Computed values

Fe7Mo6 [#166], (0001) surface by r2SCAN meta-GGA (remark: on the Mo side of (0001), next to Fe and Mo) → energy of dissociatively adsorbed H2 with adjacent fragments, using the r²SCAN functional -1.55 eV
Ba3Mo2O9 [#8] by HSE06 hybrid DFT → calculated minimum vertical gap between the valence and conduction bands 3.79 eV, calculated E_g^SOC 3.79 eV, D_calc 6.07 g/cm3, energy relative to the most stable decomposition products 33 meV/atom
C3Th4 [#166], (0001) surface by r²SCAN+D4 → surface energy γ 0.83 J m⁻²
lead sesquioxide (Pb2O3) [#14] by r²SCAN+rVV10 → calculated minimum vertical gap between the valence and conduction bands 1.53 eV
scandium digermanide (ScGe2) [#63] by GGA-PBEsol → formation energy from the elements -0.66 eV atom⁻¹
V3GaC [Cmcm], (130) surface by BEEF-vdW, on RPBE's structures → BEEF-vdW adsorption energy of CO -1.80 eV
Sr2Bi2Te5 [P-3m1], (0001) surface by r²SCAN+rVV10 → surface energy γ 0.15 J m⁻²
F6OSr4 [#137] by TASK → calculated E_gap 6.91 eV
rock-salt tin telluride by r²SCAN+rVV10 → formation energy from the elements -0.28 eV atom⁻¹ [experiment: formation enthalpy = -61.1 kJ/mol (cubic)]
Y7AlCr8Te8O48 [P-1], (0001) surface by r²SCAN+U → surface energy γ 1.48 J m⁻²
NaNbO6SnSr [#216] by r2SCAN meta-GGA → incompressibility 180 GPa
InReTi2 [#225], (331) surface by r2SCAN meta-GGA → WF 4.27 eV
cesium uranate (Cs2UO4) [#139] by r²SCAN+rVV10 → formation energy from the elements -2.89 eV atom⁻¹ [experiment: formation enthalpy = -461 kcal/mol, or -2.856 eV/atom (298 K)]
LaMn4Si4Y3 [#99] by r2SCAN meta-GGA → net spin moment 0.00 Bohr magnetons per atom
BiCuS [#1], (01-1) surface by r2SCAN meta-GGA → surface energy γ 0.30 J m⁻²
CaGePt [#62] by GGA-PBEsol → formation energy from the elements -0.93 eV atom⁻¹